DFT results

Formula	Symmetry	Functional	Mass density [g/cm^3]	Cohesive energy [eV/atom]
KSbF4	P-421m	r²SCAN+rVV10	3.65	3.97